Within optB88-vdW//rev-vdW-DF2, the reaction Al(iPr-amd)I* → Al(iPr-amd)* + I* on Al/Co-terminated CoAl(110) (iPr-amd: N,N'-diisopropylacetamidinate) (remark: the same calculation in rev-vdW-DF2 missed its lab check; a bond is so stretched that an adsorbate may be little more than its pieces) is found to have a forward activation barrier from the adsorbed reactant of 0.36 eV. An N atom (in a molecule with no bond to the surface; bonded to H, N and C; donating an H bond to O) of intact adsorbed benzotriazole on non-crystalline SiO$_2$ carrying 4.1 Si-CH$_3$ terminations per nm² of surface (θ = 0.69 nm⁻²) was studied in r2SCAN on r2SCAN+rVV10 geometries (remark: one small patch, and a learned potential made the glass), where its atoms-in-molecules (AIM) charge on N in the ground state equals -0.92 e, its Bader charge on N in the core-hole state, including the charge of the hole equals -0.99 e and its adsorbate Bader electron gain in the core-hole state (overstates charge transfer) equals 0.08.